Simulation summary

rev-vdW-DF2 run on AlH(CH₃) on Al/Ni-terminated NiAl(110) in the presence of preadsorbed nickel (22.4 × 10¹⁴ atoms/cm²), supercell area of 0.94 nm² (remark: an adsorbed state may be short-lived) finished: nearest surface Ni distance from adsorbate Al = 2.45 Å, nearest surface Ni distance from adsorbate H = 1.53 Å, adsorbate Al–C bond length = 1.95 Å, adsorbate C–H bond length = 1.10 Å, adsorbate Al–H bond length = 1.88 Å